formula  symmetry  system  functional  remark  highest zone-center phonon frequency [cm-1]
lithium cadmium bismuth fluoride (LiCdBiF6)  #143  -  DFT-PBEsol  without LO-TO splitting  415
zirconium cobalt antimonide (ZrCo2Sb2)  #139  -  MACE-MPA-0 (machine-learned potential)  doubtful: it relaxed to a cell whose proportions differ from the given one's by over 8%; without LO-TO splitting  242
strontium calcium oxide (SrCa5O6)  #12  -  PET-OMat-S (machine-learned potential)  without LO-TO splitting  453
TiNbO4  I-4m2  +1% uniaxial strain along [001]  DFT-r2SCAN  without LO-TO splitting  628
HfSn2SiO8  #65  -  DFT-PBEsol  without LO-TO splitting  800
ZrRb2Cl2Br4  #12  -2% uniaxial strain along [010]  DFT-r2SCAN  without LO-TO splitting  301
Au4AgIn intermetallic  #12  -1.6% uniaxial strain along [001]  PET-OMAD-S (machine-learned potential)  without LO-TO splitting  161
platinum lead fluoride (PtPbF6)  #148  -  DFT-r2SCAN  without LO-TO splitting  591
AlIn3P2As2  #25  -  DFT-r2SCAN  without LO-TO splitting  386
AgCaSeI  #166  -  HSE06+D3  without LO-TO splitting  238
RhAg2O2F  #164  -  SOGGA11  without LO-TO splitting  438
Cd4SnS5  I4/mmm  -  PET-OMAD-S (machine-learned potential)  without LO-TO splitting  262